Compound  Symmetry  Theory  Monolayer electron affinity χ [eV]  Vertical distance between the top and bottom atoms of a layer [Å]  Monolayer strain on release from the crystal [%]  Stacking period per layer in the parent crystal [Å]  Closest atomic contact between neighboring layers [Å]
UZr2Se6  P-31m, no. 162  r2SCAN+rVV10  5.10  3.10  0.0  6.16  3.71